According to AM05, Ag3Sn5 in Pmmm (remark: doubtful) has a near-Fermi-level density of states (DOS, window half-width ≈ 0.2 eV) of 0.326 states/eV per atom.